Computed values

At the rev-vdW-DF2 level, K₂CuInCl₆ (potassium copper indium chloride) (space group No. 146) shows a ΔH_f of -1.5 eV atom⁻¹.
At the r2SCAN+rVV10 level, AcPaO₄ (actinium protactinium oxide) (space group No. 36) shows a ΔH_f of -3.9 eV atom⁻¹.
According to r2SCAN+rVV10, LaAg3O6 (space group C2/m) has a ΔH_f of -1.0 eV atom⁻¹.
At the r²SCAN level, Ra₅Cl₂F₈ (space group No. 139) shows a ΔH_f of -3.9 eV atom⁻¹.
At the PBE level, rock-salt ZrP shows a ΔH_f of -1.4 eV atom⁻¹.
According to r²SCAN, CsScO₂ (cesium scandium oxide) (space group No. 11) has a ΔH_f of -2.9 eV atom⁻¹.
At the r2SCAN+rVV10 level, V2BC (space group Cmcm) shows a ΔH_f of -0.7 eV atom⁻¹.
According to r²SCAN, BaTa₂O₃(AsO₄)₂ (space group No. 8) has a ΔH_f of -2.4 eV atom⁻¹.
At the r²SCAN level, Rb2Cu9S6 (space group C2) shows a ΔH_f of -0.5 eV atom⁻¹.
According to r²SCAN, ordered W₀.₈Mo₀.₂C (space group No. 166) has a ΔH_f of -0.1 eV atom⁻¹.
According to r2SCAN+rVV10, Cu₂SiSe₃ (space group No. 9) has a ΔH_f of -0.3 eV atom⁻¹.
According to r2SCAN+rVV10, Sr₂SeCl₂ (space group No. 164) has a ΔH_f of -2.7 eV atom⁻¹.
At the PBE level, NbS₃-V shows a ΔH_f of -0.8 eV atom⁻¹.
At the r²SCAN level, Ti5Sn3C3 (space group R3m) shows a ΔH_f of -0.7 eV atom⁻¹.
According to r²SCAN, LaGaSb2 (space group C2221) has a ΔH_f of -0.8 eV atom⁻¹.
At the r²SCAN level, Mo₃Ge₄Si₂ (space group No. 62) shows a ΔH_f of -0.3 eV atom⁻¹.